formula	case	functional	remark	nuclear quadrupole coupling constant C_Q of ¹⁷O [MHz]	η_Q
amorphous InGaZnO4	O atom (bonded to 1 In, 2 Ga and 1 Zn; 2.90 Å from the defect) at an O vacancy (charge +2; the missing O was bonded to 2 In and 1 Ga; nearest metals Ga at 2.1 Å, In at 2.5 Å, In at 2.5 Å, Ga at 2.6 Å and Ga at 3.3 Å)	r²SCAN	such values missed their lab check; a learned potential made the glass	2.22	0.62